First-principles data

Compound	Space group	System	Theory	Remark	Magnetization M [μ_B/atom]
RuCo2GeSi2	Amm2	-	r2SCAN	-	0.3
K2MnF4	Fmmm	on the lattice of Rb2MnF4	LDA	-	0.0
Nb₃Co₂Ge₄	C2/m	-	LDA	-	0.1
AlCr₃N₂	P6₃/mmc	on the lattice of Ti3AlN2	r2SCAN	-	1.3
manganese aluminum (MnAl)	Pm-3m	-0.5% biaxial strain in the (110) plane	PBEsol	-	0.9
ZnCuCoTi	F-43m	-	HSE06	-	0.4
CuAg₂BaF₈	I-4	-	PBEsol	-	0.1
Ga₄CoMn₃	P4/mmm	on the lattice of Mn3CoAl4	PBEsol	-	0.9
VTiZr₂S₈	P-3m1	at 4 GPa	LDA (VWN)+U	-	0.1
NdS₃	Cmcm	-	HSE06+D3(BJ)	-	0.7
Ga₄Mo₃Mn	P4/mmm	-	rMS-RPBEl	not the ground state	0.5
Pd₃Co₃Fe	Imm2	at 4 GPa	v2-sregTM	-	1.3
Sc2MnCuGa4	Amm2	-	r2SCAN	-	0.4
Ni₄Pt₂FeMn	Pmm2	-0.8% biaxial strain in the (001) plane	BEEF-vdW	-	1.2
VTiHfSe₆	Cm	-1.5% uniaxial strain along [010]	r2SCAN+D3(BJ)	-	0.1
double perovskite IrZnLa₂O₆	-	-	PBEsol	-	0.1